Calculated properties

When the reaction N-SiBr3* + NH3 → N-SiBr2(NH2)* + HBr (co-reactant's ligand exchange; following N-H* + SiBr4 → N-SiBr3* + HBr; the grafted Si is bonded to one NH of the surface) on β-phase Si3N4(0001) at coverages of 6.0 NH2 nm⁻² and 6.0 NH nm⁻² (simulation cell of area 1.50 nm²) is calculated with rev-vdW-DF2//r²SCAN+rVV10 (remark: not checked against measurements), the adsorption energy E_ads of the reactant (negative = exothermic) is -0.38 eV, the energy of the separated products relative to the separated reactants is 0.30 eV, the E_rxn at the preferred site among those considered (non-interacting reactants to non-interacting products) is 0.24 eV, the reaction energy from isolated reactants to adsorbed products (before desorption) is -0.04 eV and the energy required to desorb the gaseous product is 0.34 eV.
When the reaction O-H* + Ta(NMe2)5 → O-Ta(NMe2)4* + HNMe2 (first ligand exchange) on hydroxylated β-Ga2O3(010), with 5.8 terminal OH and 5.8 bridging OH per nm² (1.37 nm² cell) is calculated with r²SCAN+rVV10 (remark: not checked against measurements), the E_ads before reaction (negative = bound) is -1.16 eV and the energy change from the separated reactants to the separated products, at the energetically preferred site found is -1.51 eV.
We ran RPBE//r²SCAN+rVV10 on the etch step Br2(g) → Br (on a further H) + Br (on the site's own Ge and its neighbour Ge), with the surface's Ge-Ge (the named bond) and Ge-H parted, which frees HBr (the first reaction of Br2 near the Ge-Ge dimer bond of (*Ge)2(*GeH)GeBr) on H-terminated Ge(100)-(2×1) (one H per dimer atom) (in-plane cell area of 1.28 nm²) (remark: not checked against measurements) and found that its adsorption energy E_ads before reaction (negative = exothermic) is -0.03 eV and its ΔE (separated reactants → product) is -0.62 eV.
When the reaction O-W(NtBu)2(NMe2)* + H2 → O-WH(NtBu)2* + HNMe2 (co-reactant's ligand exchange; following O-H* + W(NtBu)2(NMe2)2 → O-W(NtBu)2(NMe2)* + HNMe2; the grafted W is bonded to one O of the surface) on OH-terminated α-cristobalite SiO2(101) with 4.9 OH nm⁻² as single silanols (simulation cell of area 1.63 nm²) is calculated with HSE06-D3(BJ)//r²SCAN+rVV10 (remark: not checked against measurements), the adsorption energy E_ads of the reactant (negative = exothermic) is -0.11 eV, the energy of the separated products relative to the separated reactants is 0.81 eV, the E_rxn at the preferred site among those considered (non-interacting reactants to non-interacting products) is 0.77 eV, the reaction energy from isolated reactants to adsorbed products (before desorption) is -0.39 eV and the energy required to desorb the gaseous product is 1.19 eV.
When the reaction Si-H* + BCl3 → Si-Cl* + BHCl2 (ligand's swap with surface hydrogen) on Si(100)-(2×1), with one H on each dimer atom (1.18 nm² cell) is calculated with RPBE//r²SCAN+rVV10 (remark: not checked against measurements), the adsorption energy E_ads of the reactant (negative = exothermic) is 0.21 eV, the energy of the separated products relative to the separated reactants is -0.14 eV, the reaction energy from isolated reactants to adsorbed products (before desorption) is 0.51 eV and the energy required to desorb the gaseous product is -0.64 eV.
We ran rev-vdW-DF2//r²SCAN+rVV10 on the reaction Ga(CH3)3(g) + H* → Ga(CH3)2* + CH4(g) (exchange with a surface group; the two bonds swap partners) at a surface Ge atom next to Si on H-passivated Si(001)-2×1 (simulation cell of area 2.36 nm²) (remark: not checked against measurements) and found that its adsorption energy E_ads of the reactant (negative = exothermic) is -0.44 eV, its energy of the separated products relative to the separated reactants is -1.15 eV, its reaction energy from isolated reactants to adsorbed products (before desorption) is -1.29 eV and its energy required to desorb the gaseous product is 0.14 eV.
When the reaction AsH3(g) → AsH2* + H* (dissociative adsorption; AsH2 goes to the Ga atom and H to the Bi atom) at two bonded surface atoms (bare Ga and bare Bi) on clean GaAs(110) surface (surface supercell of 1.35 nm²) is calculated with HSE06-D3(BJ)//r²SCAN+rVV10 (remark: not checked against measurements), the E_ads before reaction (negative = bound) is -0.83 eV and the reaction energy ΔE, separated reactants → product is -0.23 eV.
When the reaction O-H* + SiH(NMe2)3 → O-SiH(NMe2)2* + HNMe2 (first ligand exchange) on hydroxylated wurtzite ZnO(10-10) with 3.0 terminal OH, 3.0 bridging OH and 3.0 H2O per nm² (surface supercell of 1.34 nm²) is calculated with RPBE//r²SCAN+rVV10 (remark: not checked against measurements), the E_ads before reaction (negative = bound) is 0.47 eV, the overall reaction energy, from separated reactants to separated products is 0.23 eV and the energy change from the separated reactants to the separated products, at the energetically preferred site found is -0.20 eV.
When the ligand transfer F* + CF3COOH → CF3COO* + HF, which hands CF3COO to a top Hf atom (originally bonded to 5 F and 3 O) on fluorinated monoclinic HfO2(-111), with 18.3 F per nm² (1.31 nm² cell) is calculated with HSE06-D3(BJ)//r²SCAN+rVV10 (remark: not checked against measurements; the starting site has a lower form; the surface is metastable, as it has a lower form), the E_ads before reaction (negative = bound) is -1.17 eV.
We ran HSE06-D3(BJ)//r²SCAN+rVV10 on the reaction N2H4(g) + H* → N2H3* + H2(g) (exchange with a surface group; the molecule's H atom bonds to the surface group's H atom, and the rest of the molecule stays on the surface) at a surface Al atom on otherwise clean AlN(11-20) surface (simulation cell of area 1.07 nm²) (remark: not checked against measurements) and found that its adsorption energy E_ads of the reactant (negative = exothermic) is -2.42 eV, its energy of the separated products relative to the separated reactants is -1.34 eV, its reaction energy from isolated reactants to adsorbed products (before desorption) is -1.59 eV and its energy required to desorb the gaseous product is 0.25 eV.
When the reaction HCl(g) → Cl* + H* (dissociative adsorption) at two atoms of one trimer (bare As and bare As) on clean GaAs(111)B(2×2) slab (surface supercell of 1.66 nm²) is calculated with ωB97M-V//r²SCAN+rVV10 (remark: not checked against measurements), the E_ads before reaction (negative = bound) is -0.28 eV, the reaction energy ΔE, separated reactants → product is 1.21 eV and the ΔE_rxn from the separated reactants to the product, at the most favourable site found is 1.21 eV.
We ran ωB97M-V//r²SCAN+rVV10 with a CCSD(T) cluster correction on the reaction H(g) + CH3* → CH4(g) (abstraction by a radical) at a surface C atom on otherwise H-covered diamond(111) (a neighbouring C bears H, 0.88 nm² cell) (remark: not checked against measurements) and found that its E_ads before reaction (negative = bound) is -0.02 eV, its overall reaction energy, from separated reactants to separated products is -0.94 eV, its reaction energy from separated reactants to adsorbed products, before desorption is -1.10 eV and its ΔE_des of the gaseous product is 0.16 eV.
When the ligand transfer F* + NbCl5 → Cl* + NbFCl4, which hands Cl to a top Al atom (originally bonded to 2 O and 2 F) on am-Al2O3 with 7.2 F per nm² of surface (cell area 1.11 nm²) is calculated with r²SCAN+rVV10 (remark: not checked against measurements; one patch of a glass that a learned potential made; the surface is metastable, as it has a lower form), the E_ads before reaction (negative = bound) is -1.46 eV, the net reaction energy including product desorption, relative to the separated reactants is -0.01 eV, the reaction energy from the separated reactants to the adsorbed products, before desorption is -0.92 eV and the energy change on desorption of the gaseous product is 0.91 eV.
When the ligand transfer F* + Zn(CH3)2 → CH3* + ZnF(CH3), which hands CH3 to a top La atom (originally bonded to 9 F) on LaF3(0001) slab (cell area 1.33 nm²) is calculated with ωB97M-V//r²SCAN+rVV10 (remark: not checked against measurements), the E_ads before reaction (negative = bound) is -0.74 eV and the reaction energy from the separated reactants to the adsorbed products, before desorption is 0.98 eV.
When the ligand transfer F* + HI → I* + HF, which hands I to a top Li atom (originally bonded to 5 F) on LiF(100) slab (cell area 1.18 nm²) is calculated with HSE06-D3(BJ)//r²SCAN+rVV10 (remark: not checked against measurements), the E_ads before reaction (negative = bound) is -0.38 eV.
We ran HSE06-D3(BJ)//r²SCAN+rVV10 on the reaction NH3(g) → NH2* + H* (dissociative adsorption; NH2 goes to the Ga atom and H to the N atom) at two bonded surface atoms (bare Ga and bare N) on pristine GaN(10-10) surface with −1.5% strain applied in the surface plane (surface supercell of 1.28 nm²) (remark: not checked against measurements) and found that its E_ads before reaction (negative = bound) is -1.70 eV and its ΔE_rxn from the separated reactants to the product, at the most favourable site found is -2.19 eV.